compound, space group, case, theory, Bader atomic charge at a single Al site (distance to defect centre: 3.0 Å) [e], ⟨q_Bader⟩ over 3 N atoms at 3.2 Å from the defect centre [e], Bader atomic charge at a single N site (distance to defect centre: 3.4 Å) [e], Bader atomic charge at a single N site (distance to defect centre: 4.2 Å) [e], Bader atomic charge at a single Al site (distance to defect centre: 4.4 Å) [e], Bader atomic charge at a single Al site (distance to defect centre: 5.3 Å) [e]
wurtzite AlN, P63mc, "O on N's site, charge -1", r2SCAN, 2.39, -2.41, -2.43, -2.45, 2.40, 2.40